Relaxed structures from a DFT study of these cases:
- a Ga vacancy with added H near the interface of Al2O3 on GaN(0001)
- a Ga vacancy near the interface of Al2O3 on GaN(0001)

They can include metastable forms and reference structures, such as a clean host or a free molecule. Learned potentials proposed many of the starting structures, and made any amorphous part.

A periodic cell (Al52Ga74H5N75O79, charge -2), relaxed in r2SCAN:
285
Lattice="11.4785 0 0 -0.4415 11.47 0 -0.3313 -0.3754 23.6772" pbc="T T T"
N 7.796 5.47 0.036
N 0.74 10.065 0.019
N 8.684 2.43 0.113
N 2.475 3.991 0.056
N 10.892 4.773 0.071
N 6.901 8.53 0.146
N 6.483 0.15 0.222
N 0.284 1.672 0.172
N 4.689 6.245 0.174
N 1.627 7.046 0.239
N 3.842 9.336 0.172
N 9.977 7.813 0.296
N 9.095 10.87 0.274
Ga 5.101 1.458 0.673
Ga 2.108 2.182 0.687
Ga 10.426 3.003 0.748
Ga 7.3 3.714 0.682
Ga 2.487 10.603 0.741
Ga 4.254 4.446 0.754
Ga 1.16 5.223 0.772
Ga 9.523 5.975 0.79
Ga 6.501 6.726 0.777
Ga 3.421 7.55 0.824
Ga 0.283 8.337 0.825
Ga 5.607 9.808 0.817
Ga 10.913 11.321 0.782
Ga 8.245 0.71 0.853
Ga 8.625 9.066 0.888
N 5.144 1.434 2.656
N 2.075 2.198 2.654
N 10.463 2.968 2.699
N 7.353 3.72 2.672
N 4.267 4.482 2.709
N 1.188 5.256 2.716
N 9.572 6.004 2.738
N 6.489 6.779 2.728
N 5.606 9.848 2.748
N 2.502 10.614 2.697
N 10.915 11.369 2.72
N 8.244 0.685 2.771
N 3.398 7.555 2.75
N 0.314 8.323 2.752
N 8.68 9.084 2.801
Ga 3.391 0.932 3.342
Ga 0.317 1.695 3.349
Ga 5.599 3.208 3.341
Ga 6.467 0.177 3.372
Ga 8.692 2.479 3.367
Ga 2.507 3.974 3.362
Ga 10.909 4.744 3.382
Ga 7.804 5.493 3.365
Ga 4.723 6.267 3.37
Ga 1.633 7.035 3.392
Ga 10.021 7.794 3.388
Ga 6.914 8.564 3.409
Ga 3.831 9.349 3.377
Ga 0.756 10.105 3.398
Ga 9.142 10.881 3.393
N 6.492 0.184 5.313
N 3.399 0.945 5.291
N 0.327 1.703 5.298
N 8.716 2.474 5.315
N 5.616 3.228 5.293
N 2.518 3.991 5.313
N 10.928 4.753 5.322
N 7.824 5.52 5.306
N 4.735 6.294 5.314
N 1.646 7.045 5.325
N 10.043 7.811 5.324
N 6.939 8.593 5.338
N 3.849 9.356 5.314
N 0.762 10.11 5.327
N 9.158 10.891 5.324
Ga 4.29 4.508 5.947
Ga 11.368 -0.077 5.984
Ga 8.266 0.685 5.969
Ga 5.16 1.45 5.957
Ga 2.081 2.211 5.984
Ga 10.489 2.973 5.977
Ga 7.384 3.741 5.957
Ga 1.208 5.276 6.008
Ga 9.597 6.026 5.968
Ga 6.509 6.803 5.963
Ga 3.404 7.572 5.979
Ga 0.333 8.323 6.004
Ga 8.726 9.099 5.968
Ga 5.611 9.873 5.979
Ga 2.527 10.631 5.973
N -0.095 -0.069 7.911
N 8.277 0.689 7.916
N 5.163 1.465 7.894
N 2.089 2.221 7.938
N 10.504 2.972 7.924
N 7.398 3.746 7.897
N 4.305 4.533 7.886
N 9.613 6.02 7.894
N 6.541 6.835 7.896
N 3.423 7.593 7.91
N 0.359 8.329 7.924
N 8.757 9.121 7.889
N 5.633 9.9 7.919
N 2.55 10.642 7.893
N 1.221 5.289 7.955
Ga 8.733 2.469 8.545
Ga 5.619 3.245 8.513
Ga 7.848 5.542 8.547
Ga 4.764 6.333 8.52
Ga 6.996 8.639 8.534
Ga 6.5 0.225 8.576
Ga 3.408 0.932 8.59
Ga 0.329 1.683 8.621
Ga 2.554 4.013 8.576
Ga 10.929 4.767 8.579
Ga 10.08 7.819 8.596
Ga 3.857 9.375 8.563
Ga 0.791 10.105 8.629
Ga 9.193 10.893 8.573
Ga 1.665 7.1 8.705
N 5.626 3.261 10.44
N 4.851 6.349 10.438
N 9.964 7.76 10.444
N 6.485 0.296 10.535
N 3.424 0.955 10.538
N 8.737 2.47 10.485
N 2.613 3.984 10.537
N 7.823 5.508 10.496
N 7.008 8.716 10.465
N 3.885 9.399 10.506
N 0.856 10.229 10.473
N 9.22 10.923 10.523
N 0.31 1.71 10.601
N 10.93 4.757 10.55
N 1.82 6.995 10.597
Ga 7.385 3.728 11.033
Ga 2.103 2.216 11.139
Ga 10.462 2.981 11.148
Ga 4.389 4.593 11.055
Ga 1.263 5.297 11.082
Ga 9.599 6.079 11.098
Ga 6.589 6.901 11.054
Ga 3.507 7.604 11.13
Ga 8.874 9.113 11.065
Ga 5.65 9.949 11.054
Ga 8.297 0.684 11.192
Ga 5.112 1.557 11.186
Ga 2.513 10.608 11.182
Ga -0.455 11.29 11.204
H 0.333 7.751 12.55
H 8.335 0.615 12.732
O 6.768 7.402 12.844
O 7.272 3.304 12.857
O 4.917 4.791 12.898
O 1.166 5.031 12.938
O 4.143 7.557 12.919
O 5.482 10.035 12.904
O 4.636 2.038 12.999
O 1.803 2.363 13
O 9.191 6.192 12.953
O 9.25 9.02 12.966
O 10.339 3.055 13.137
O 2.65 10.833 13.107
O -0.134 10.862 13.069
O 0.267 7.754 13.529
Al 8.308 7.713 13.646
Al 5.626 3.33 13.764
Al 0.559 3.518 13.779
Al 5.523 8.43 13.804
Al 8.647 3.005 13.937
Al 4.345 6.109 13.903
Al 4.246 10.826 13.933
Al 10.718 9.457 13.984
Al 1.045 6.259 14.24
Al 1.67 -0.202 14.293
Al 3.016 2.378 14.322
Al 9.614 5.681 14.549
O 2.786 6.141 14.715
O 8.675 1.454 14.82
O -0.285 4.957 14.823
O 7.069 8.66 14.89
O 5.535 0.492 14.995
O 4.177 3.584 15
O 4.378 9.371 14.997
O 8.619 4.39 15.069
O 5.456 6.719 15.125
O 3.058 0.778 15.207
O 0.462 0.863 15.183
O 9.339 7.321 15.169
O 0.743 9.747 15.227
O 9.528 10.342 15.208
O 6.665 3.01 15.265
O 1.505 3.155 15.318
Al 10.199 0.626 15.361
Al 7.006 1.233 15.611
Al 8.023 9.768 15.9
O 0.872 6.55 16.175
Al 7.356 4.313 16.443
Al 2.602 6.521 16.412
Al 6.618 7.431 16.354
Al 4.458 0.857 16.485
O 7.261 11.185 16.52
Al 0.745 2.051 16.627
Al -0.003 5.063 16.605
Al 4.221 3.91 16.724
Al 4.074 9.192 16.675
O 10.387 1.609 16.809
O 2.605 8.222 16.832
Al 0.936 9.051 16.823
O 7.59 6.08 17.001
Al 9.41 7.445 17.027
O 6.086 1.433 17.224
O 10.055 5.796 17.201
O 8.011 8.561 17.16
O 3.731 2.333 17.31
O 5.771 4.363 17.422
O 3.12 5.19 17.423
O 5.292 8.101 17.407
O 10.755 8.669 17.367
O 3.929 10.77 17.461
O 0.246 3.646 17.564
O 8.498 3.748 17.737
Al 7.083 0.341 18.067
O 1.509 1.37 18.145
Al 9.487 2.388 18.061
O 1.489 9.802 18.425
Al 8.863 5.372 18.594
O 8.462 1.11 18.753
Al 3.23 2.268 19.001
Al 10.177 9.21 19.014
O 9.514 7.245 19.077
Al 4.994 7.645 19.099
Al 1.467 -0.078 19.169
Al 5.786 4.577 19.218
O 5.858 10.743 19.232
O -0.695 10.958 19.163
O 1.506 6.6 19.304
Al 0.251 3.469 19.414
O 2.105 3.643 19.445
Al 2.822 5.308 19.369
O 4.549 5.976 19.409
O 3.656 8.776 19.427
O 8.649 10.096 19.433
Al 4.037 10.617 19.372
O 10.54 2.147 19.48
O 3.344 0.549 19.626
O 10.541 4.889 19.606
Al 1.83 8.407 19.613
Al 9.833 0.431 19.684
O 4.743 3.199 19.717
O 7.43 5.098 19.736
Al -0.376 6.634 19.819
O 6.436 8.051 19.946
Al 7.066 9.636 19.858
O 0.016 8.477 20.05
O 1.491 -0.335 21.099
O 0.466 3.568 21.324
O 2.932 5.175 21.303
O 3.909 10.57 21.326
O 9.285 0.602 21.411
O 6.663 2.013 21.361
O 1.953 8.584 21.439
O 3.329 2.245 21.564
Al 5.175 2.885 21.576
O 8.869 3.803 21.598
O 5.706 4.731 21.551
Al 7.517 5.081 21.644
O 10.735 6.336 21.585
O 7.169 9.726 21.633
Al 3.087 0.415 21.663
O 7.946 6.877 21.728
O 4.758 7.606 21.727
Al 2.171 3.624 21.834
Al 10.519 4.508 21.822
O 9.964 9.232 21.767
Al 0.388 9.54 21.75
Al 8.282 2.093 21.91
Al 6.564 8.035 21.895
Al 4.395 5.866 21.999
Al 3.577 8.954 21.998
Al 8.698 10.445 22.133
Al 9.546 7.504 22.154
H -0.067 1.284 22.828
H 6.189 -0.249 22.879
H 1.296 6.702 22.897
N 3.032 0.481 23.637
N 5.202 2.837 23.651

A periodic cell (Al52Ga74H5N75O79, charge +4), relaxed in HSE06:
285
Lattice="11.4785 0 0 -0.4415 11.47 0 -0.3313 -0.3754 23.6772" pbc="T T T"
N 8.764 2.455 0.111
N 2.542 4.006 0.097
N 7.884 5.495 0.057
N 0.818 10.088 0.058
N 6.559 0.177 0.249
N 0.357 1.697 0.203
N 10.973 4.79 0.165
N 4.769 6.264 0.181
N 6.989 8.555 0.174
N 3.934 9.364 0.223
N 1.703 7.071 0.283
N 10.068 7.835 0.298
N 9.18 10.899 0.271
Ga 5.181 1.486 0.688
Ga 2.176 2.197 0.715
Ga 7.376 3.736 0.673
Ga 8.32 0.734 0.847
Ga 10.491 3.009 0.783
Ga 4.329 4.474 0.759
Ga 1.248 5.253 0.818
Ga 9.593 6.018 0.82
Ga 6.574 6.753 0.777
Ga 3.505 7.575 0.834
Ga 5.696 9.837 0.842
Ga 2.568 10.63 0.754
Ga 10.987 11.348 0.791
Ga 0.358 8.365 0.852
Ga 8.713 9.095 0.884
N 5.197 1.469 2.682
N 2.122 2.227 2.69
N 10.508 2.995 2.739
N 7.405 3.751 2.682
N 4.319 4.515 2.727
N 6.539 6.811 2.743
N 2.554 10.65 2.723
N 10.964 11.407 2.743
N 8.296 0.721 2.782
N 1.242 5.288 2.761
N 9.622 6.049 2.789
N 3.453 7.588 2.776
N 0.362 8.359 2.806
N 8.738 9.118 2.832
N 5.659 9.884 2.783
Ga 3.443 0.966 3.344
Ga 5.649 3.243 3.333
Ga 6.519 0.214 3.37
Ga 0.363 1.727 3.359
Ga 8.731 2.511 3.37
Ga 2.562 4.001 3.361
Ga 10.957 4.771 3.374
Ga 7.84 5.521 3.351
Ga 4.775 6.297 3.361
Ga 1.693 7.066 3.387
Ga 10.068 7.836 3.402
Ga 6.957 8.592 3.393
Ga 3.878 9.387 3.372
Ga 0.808 10.157 3.389
Ga 9.19 10.927 3.379
N 6.516 0.225 5.337
N 3.422 0.985 5.317
N 0.346 1.739 5.336
N 8.733 2.518 5.345
N 5.64 3.27 5.307
N 2.54 4.03 5.332
N 10.951 4.783 5.342
N 7.836 5.557 5.321
N 4.77 6.333 5.33
N 3.858 9.405 5.342
N 9.182 10.952 5.345
N 1.682 7.079 5.351
N 10.066 7.864 5.443
N 6.946 8.63 5.354
N 0.789 10.18 5.351
Ga 5.181 1.497 5.938
Ga 7.394 3.78 5.949
Ga 4.312 4.546 5.921
Ga 9.599 6.014 5.902
Ga 3.451 7.611 5.945
Ga 0.419 8.397 5.918
Ga 8.691 9.193 5.902
Ga 11.381 -0.027 5.984
Ga 8.278 0.737 5.963
Ga 2.104 2.252 5.967
Ga 10.503 3.004 5.969
Ga 1.226 5.301 5.977
Ga 6.531 6.84 5.957
Ga 5.619 9.919 5.957
Ga 2.55 10.69 5.973
N 8.275 0.724 7.946
N 5.155 1.514 7.898
N 2.081 2.272 7.945
N 7.399 3.812 7.921
N 4.297 4.58 7.878
N 9.602 6.076 7.916
N 6.55 6.882 7.932
N 3.428 7.633 7.911
N 0.388 8.419 7.947
N 8.723 9.194 7.917
N 5.609 9.935 7.931
N -0.109 -0.022 7.976
N 10.494 3.026 7.952
N 1.194 5.331 7.971
Ga 10.061 7.889 7.997
N 2.515 10.699 7.957
Ga 6.477 0.265 8.536
Ga 8.713 2.519 8.521
Ga 5.608 3.298 8.485
Ga 2.556 4.054 8.536
Ga 4.766 6.356 8.487
Ga 1.688 7.111 8.547
Ga 6.957 8.687 8.522
Ga 3.837 9.419 8.537
Ga 3.407 1.012 8.578
Ga 0.334 1.757 8.602
Ga 10.899 4.81 8.576
Ga 7.842 5.589 8.561
Ga 0.772 10.211 8.598
Ga 9.174 10.955 8.601
N 5.574 3.317 10.42
N 4.798 6.382 10.421
N 10.53 8.36 10.424
N 6.421 0.312 10.497
N 8.696 2.535 10.48
N 2.568 4.078 10.506
N 1.773 7.048 10.538
N 6.943 8.764 10.489
N 3.765 9.442 10.513
N 3.36 1.021 10.552
N 0.322 1.751 10.604
N 10.848 4.79 10.583
N 7.827 5.592 10.555
O 0.782 10.392 10.616
N 9.206 10.991 10.606
Ga 7.303 3.755 11.037
H 1.177 7.752 10.957
Ga 10.441 2.959 11.14
Ga 4.345 4.627 11.078
Ga 1.198 5.282 11.066
Ga 6.51 6.923 11.075
Ga 3.529 7.633 11.128
Ga 5.522 10.009 11.062
Ga 8.177 0.812 11.151
Ga 5.096 1.6 11.168
Ga 2.094 2.33 11.188
N 10.395 7.563 11.156
Ga 2.54 10.74 11.225
Ga -0.128 0.047 11.381
Ga 8.382 9.529 11.426
Ga 9.43 5.617 11.56
H 8.185 0.526 12.675
O 6.603 7.376 12.833
O 7.251 3.393 12.856
O 4.699 4.76 12.936
O 0.976 5.129 12.87
O 3.901 7.522 12.922
O 9.088 8.851 12.938
O 5.384 9.995 12.912
O 4.75 1.927 12.957
O 1.762 2.586 13.005
O 10.293 3.043 13.07
O 2.561 10.866 13.171
O 8.975 6.018 13.278
O -0.011 0.026 13.433
O 0.207 7.869 13.604
Al 8.117 7.579 13.736
Al 5.543 3.297 13.764
Al 0.394 3.688 13.806
Al 8.604 2.887 13.917
Al 4.011 6.065 13.942
Al 5.329 8.324 13.861
Al 4.215 10.807 13.979
Al 0.819 6.371 14.121
Al 1.159 11.137 14.28
Al 10.539 8.888 14.44
Al 2.753 2.499 14.475
O 8.593 1.232 14.658
O 2.456 6.124 14.808
Al 10.168 0.381 14.87
O -0.366 5.168 14.883
O 6.977 8.514 14.883
O 4.113 3.53 15.044
O 4.308 9.388 15.024
O 5.23 0.552 15.124
Al 9.28 5.648 15.091
O 5.111 6.811 15.06
O 6.665 2.879 15.175
O 8.951 3.914 15.247
O 9.52 7.541 15.214
O 9.408 10.157 15.187
O 2.242 0.96 15.331
O 1.317 3.256 15.324
O 0.597 9.838 15.333
Al 6.947 1.08 15.536
O 7.501 5.823 15.767
Al 7.951 9.538 15.97
O 10.833 1.313 16.233
Al 6.49 7.23 16.192
Al 7.45 4.064 16.37
O 7.046 10.945 16.375
Al 1.012 1.968 16.612
Al 2.434 6.465 16.552
Al -0.145 4.972 16.674
Al 4.076 9.12 16.725
Al 4.669 0.851 16.806
Al 4.343 3.925 16.778
O 2.546 8.223 16.785
O 0.755 6.402 16.874
Al 0.979 9.153 16.947
O 9.718 5.731 17.048
O 6.299 1.417 17.25
Al 9.575 7.524 17.234
O 7.935 8.222 17.153
O 3.83 2.317 17.357
O 5.942 4.389 17.421
O 3.256 5.185 17.437
O 5.298 7.971 17.374
O 10.776 8.845 17.421
O -0.002 3.406 17.469
O 4.027 10.719 17.529
Al 9.898 2.277 17.68
O 8.62 3.553 17.734
Al 7.305 0.23 17.984
O 8.861 0.904 18.243
O 1.591 1.374 18.207
O 1.601 9.831 18.497
Al 9.088 5.023 18.705
Al 3.321 2.297 19.102
O 9.772 7.284 19.062
Al 5.093 7.637 19.112
Al 10.318 9.235 19.167
O 6.015 10.788 19.235
Al 1.587 -0.068 19.267
Al 5.904 4.59 19.264
O -0.569 10.954 19.311
O 10.607 2.104 19.371
Al 0.324 3.399 19.431
O 2.134 3.666 19.355
O 10.769 4.916 19.394
Al 2.945 5.297 19.412
O 4.672 5.97 19.438
O 1.709 6.629 19.448
O 3.785 8.798 19.432
O 8.727 10.068 19.372
Al 4.186 10.622 19.452
Al 9.92 0.439 19.609
O 3.476 0.557 19.636
O 4.814 3.241 19.714
O 7.587 5.091 19.679
Al 1.986 8.425 19.696
Al -0.164 6.635 19.829
Al 7.167 9.636 19.89
O 6.525 8.06 19.955
O 0.185 8.479 20.126
O 1.632 -0.311 21.157
O 9.301 0.618 21.323
O 6.765 2.101 21.331
O 0.532 3.574 21.327
O 3.064 5.109 21.319
O 4.045 10.596 21.366
O 3.392 2.264 21.531
O 5.84 4.767 21.517
O 2.093 8.632 21.507
Al 5.266 2.928 21.59
O 9.006 3.84 21.587
O 10.798 6.274 21.554
Al 3.203 0.43 21.71
Al 7.639 5.106 21.677
O 8.045 6.89 21.73
O 10.059 9.246 21.742
O 7.274 9.727 21.65
O 4.859 7.622 21.756
Al 0.514 9.564 21.787
Al 8.372 2.121 21.901
Al 2.241 3.626 21.893
Al 6.661 8.045 21.916
Al 10.634 4.499 21.974
Al 4.5 5.879 21.997
Al 9.654 7.506 22.14
Al 3.707 8.983 22.056
Al 8.794 10.474 22.121
H 6.256 -0.236 22.907
H 0.01 1.313 22.861
H 1.37 6.73 22.942
N 3.117 0.515 23.671
N 5.275 2.866 23.652

A periodic cell (Al52Ga74H5N75O79, charge +4), relaxed in HSE06:
285
Lattice="11.4785 0 0 -0.4415 11.47 0 -0.3313 -0.3754 23.6772" pbc="T T T"
N 8.764 2.459 0.11
N 2.542 4.01 0.096
N 7.884 5.499 0.056
N 0.818 10.092 0.057
N 6.559 0.181 0.248
N 0.356 1.701 0.203
N 10.972 4.794 0.164
N 4.769 6.268 0.18
N 6.988 8.56 0.173
N 3.933 9.369 0.222
N 1.702 7.075 0.282
N 10.068 7.839 0.297
N 9.18 10.904 0.271
Ga 5.181 1.49 0.687
Ga 2.176 2.201 0.714
Ga 7.375 3.74 0.673
Ga 8.319 0.738 0.846
Ga 10.491 3.013 0.783
Ga 4.329 4.478 0.758
Ga 1.248 5.257 0.817
Ga 9.592 6.022 0.819
Ga 6.573 6.757 0.777
Ga 3.504 7.58 0.833
Ga 5.695 9.841 0.841
Ga 2.568 10.634 0.753
Ga 10.987 11.352 0.79
Ga 0.357 8.369 0.851
Ga 8.712 9.099 0.883
N 5.196 1.473 2.681
N 2.122 2.231 2.689
N 10.507 2.999 2.738
N 7.404 3.755 2.681
N 4.318 4.519 2.726
N 6.539 6.815 2.742
N 2.554 10.655 2.722
N 10.963 11.411 2.742
N 8.295 0.725 2.781
N 1.241 5.292 2.76
N 9.621 6.053 2.788
N 3.453 7.592 2.776
N 0.361 8.363 2.805
N 8.738 9.122 2.831
N 5.659 9.888 2.782
Ga 3.442 0.97 3.343
Ga 5.648 3.247 3.333
Ga 7.839 5.525 3.35
Ga 6.518 0.218 3.369
Ga 0.363 1.731 3.358
Ga 8.731 2.515 3.369
Ga 2.561 4.005 3.361
Ga 10.957 4.775 3.373
Ga 4.775 6.301 3.36
Ga 1.692 7.07 3.386
Ga 10.068 7.84 3.401
Ga 6.956 8.597 3.392
Ga 3.878 9.391 3.372
Ga 0.808 10.161 3.388
Ga 9.19 10.931 3.378
N 6.516 0.229 5.336
N 3.422 0.989 5.316
N 0.345 1.743 5.335
N 8.732 2.522 5.344
N 5.639 3.274 5.306
N 2.54 4.034 5.331
N 10.951 4.787 5.341
N 7.835 5.561 5.32
N 4.769 6.338 5.329
N 3.857 9.409 5.341
N 9.181 10.956 5.344
N 1.682 7.083 5.35
N 10.066 7.868 5.442
N 6.945 8.635 5.353
N 0.789 10.184 5.351
Ga 5.181 1.501 5.937
Ga 7.393 3.784 5.949
Ga 4.312 4.55 5.92
Ga 9.598 6.018 5.901
Ga 3.45 7.615 5.944
Ga 0.418 8.401 5.917
Ga 8.69 9.197 5.901
Ga 11.381 -0.023 5.983
Ga 8.277 0.741 5.962
Ga 2.104 2.256 5.966
Ga 10.503 3.008 5.968
Ga 1.226 5.305 5.976
Ga 6.53 6.844 5.956
Ga 5.618 9.923 5.956
Ga 2.55 10.694 5.971
N 8.275 0.728 7.945
N 5.155 1.518 7.897
N 2.08 2.276 7.944
N 7.398 3.816 7.92
N 4.296 4.584 7.877
N 9.602 6.08 7.916
N 6.55 6.886 7.931
N 3.428 7.637 7.91
N 0.388 8.423 7.946
N 8.723 9.198 7.916
N 5.608 9.939 7.93
N -0.11 -0.019 7.975
N 10.494 3.031 7.951
N 1.193 5.335 7.97
Ga 10.061 7.893 7.994
N 2.515 10.703 7.956
Ga 6.476 0.269 8.535
Ga 8.713 2.523 8.52
Ga 5.607 3.302 8.484
Ga 2.555 4.058 8.535
Ga 4.765 6.36 8.486
Ga 1.688 7.115 8.545
Ga 6.957 8.691 8.521
Ga 3.837 9.423 8.535
Ga 3.407 1.016 8.577
Ga 0.333 1.761 8.601
Ga 10.899 4.814 8.576
Ga 7.842 5.593 8.56
Ga 0.771 10.215 8.596
Ga 9.174 10.959 8.6
N 5.574 3.321 10.42
N 4.797 6.386 10.42
N 10.531 8.366 10.423
N 6.42 0.317 10.497
N 8.696 2.539 10.479
N 2.567 4.082 10.505
N 1.772 7.052 10.536
N 6.942 8.768 10.488
N 3.764 9.446 10.512
N 3.359 1.025 10.55
N 0.321 1.755 10.603
N 10.847 4.795 10.582
N 7.827 5.596 10.554
O 0.781 10.395 10.615
N 9.205 10.994 10.604
Ga 7.303 3.759 11.036
H 1.175 7.756 10.954
Ga 8.176 0.816 11.15
Ga 10.441 2.963 11.14
Ga 4.344 4.631 11.078
Ga 1.198 5.286 11.065
Ga 6.509 6.927 11.074
Ga 3.528 7.637 11.127
Ga 5.521 10.013 11.061
Ga 5.095 1.604 11.167
Ga 2.093 2.334 11.187
N 10.393 7.567 11.154
Ga 2.539 10.744 11.224
Ga -0.129 0.051 11.38
Ga 8.381 9.533 11.425
Ga 9.429 5.622 11.56
H 8.186 0.529 12.674
O 6.603 7.38 12.832
O 7.251 3.396 12.855
O 4.699 4.764 12.935
O 0.977 5.133 12.869
O 3.9 7.526 12.921
O 9.088 8.853 12.936
O 5.383 9.999 12.911
O 4.747 1.933 12.956
O 1.761 2.589 13.004
O 10.293 3.047 13.069
O 2.561 10.869 13.171
O 8.973 6.021 13.277
O -0.012 0.03 13.432
O 0.206 7.872 13.6
Al 8.116 7.582 13.735
Al 5.543 3.302 13.763
Al 0.395 3.692 13.806
Al 8.604 2.892 13.916
Al 4.01 6.069 13.941
Al 5.329 8.328 13.86
Al 4.215 10.81 13.978
Al 0.819 6.374 14.119
Al 1.158 11.141 14.279
Al 10.539 8.892 14.437
Al 2.753 2.503 14.473
O 8.592 1.236 14.657
O 2.455 6.129 14.807
Al 10.168 0.385 14.869
O -0.365 5.172 14.882
O 6.977 8.518 14.882
O 4.113 3.534 15.043
O 4.307 9.392 15.023
O 5.229 0.556 15.123
Al 9.28 5.652 15.091
O 5.11 6.815 15.059
O 6.665 2.883 15.175
O 8.951 3.918 15.247
O 9.521 7.545 15.212
O 9.408 10.161 15.184
O 2.242 0.964 15.33
O 1.318 3.26 15.323
O 0.597 9.84 15.331
Al 6.947 1.085 15.534
O 7.501 5.827 15.766
Al 7.951 9.542 15.968
O 10.833 1.317 16.232
Al 6.489 7.234 16.191
Al 7.45 4.069 16.37
O 7.047 10.949 16.374
Al 1.012 1.972 16.611
Al 2.434 6.469 16.551
Al -0.144 4.976 16.672
Al 4.076 9.124 16.724
Al 4.668 0.856 16.805
Al 4.343 3.93 16.777
O 2.545 8.228 16.784
O 0.754 6.406 16.873
Al 0.979 9.157 16.945
O 9.719 5.735 17.047
O 6.299 1.421 17.249
Al 9.575 7.528 17.232
O 7.934 8.226 17.151
O 3.829 2.321 17.356
O 5.942 4.393 17.42
O 3.255 5.189 17.436
O 5.298 7.975 17.373
O 10.775 8.849 17.419
O -0.002 3.41 17.468
O 4.026 10.723 17.528
Al 9.898 2.282 17.68
O 8.62 3.558 17.733
Al 7.305 0.235 17.983
O 8.861 0.909 18.242
O 1.591 1.378 18.205
O 1.6 9.835 18.496
Al 9.088 5.029 18.704
Al 3.32 2.302 19.101
O 9.771 7.286 19.06
Al 5.092 7.641 19.111
Al 10.318 9.24 19.165
O 6.014 10.792 19.234
Al 1.586 -0.064 19.266
Al 5.903 4.594 19.264
O -0.569 10.958 19.31
O 10.607 2.109 19.37
Al 0.324 3.403 19.43
O 2.133 3.67 19.354
O 10.769 4.92 19.393
Al 2.945 5.301 19.41
O 4.671 5.974 19.437
O 1.709 6.633 19.447
O 3.784 8.802 19.431
O 8.727 10.072 19.371
Al 4.185 10.627 19.451
Al 9.92 0.444 19.608
O 3.475 0.561 19.635
O 4.813 3.245 19.713
O 7.587 5.096 19.678
Al 1.985 8.429 19.695
Al -0.164 6.639 19.828
Al 7.166 9.64 19.889
O 6.525 8.064 19.954
O 0.184 8.483 20.125
O 1.631 -0.306 21.156
O 9.301 0.622 21.322
O 6.764 2.105 21.33
O 0.532 3.578 21.326
O 3.064 5.113 21.318
O 4.045 10.601 21.364
O 3.392 2.268 21.53
O 5.839 4.771 21.516
O 2.092 8.636 21.506
Al 5.266 2.932 21.589
O 9.006 3.845 21.586
O 10.797 6.278 21.553
O 7.274 9.732 21.649
Al 3.203 0.434 21.709
Al 7.639 5.11 21.676
O 8.044 6.894 21.729
O 10.058 9.25 21.741
O 4.859 7.627 21.755
Al 0.514 9.569 21.787
Al 8.372 2.125 21.9
Al 2.24 3.63 21.892
Al 6.661 8.049 21.915
Al 10.633 4.503 21.973
Al 4.5 5.883 21.996
Al 9.654 7.51 22.139
Al 3.706 8.988 22.055
Al 8.794 10.478 22.12
H 6.256 -0.232 22.906
H 0.01 1.317 22.86
H 1.369 6.734 22.941
N 3.117 0.519 23.671
N 5.275 2.87 23.651
